Simulation summary

Task: estimate the GFN1-xTB (tight binding) result for brookite TiO2 (space group Pbca).
Answer: theoretical band-gap energy 2.06 eV
Measurements on it find a band gap of 3.3 eV (brookite).

Q: What does HSE give for Al3As2Sb (space group Imm2)?
A: The theoretical band-gap energy is 1.76 eV.

Task: estimate the HSE06@PBE result for Ga5AsSb4 (space group I-4).
Answer: theoretical band-gap energy 0.75 eV
In the lab, GaAs0.2Sb0.8 (alloy, F-43m) shows a band gap of 0.68 eV (polycrystal, 300 K, optical).

Task: estimate the AM05 result for Fe2Co3Pt3 (space group P-4m2) ((001) in-plane biaxial strain of -0.8%).
Answer: theoretical band-gap energy 0.00 eV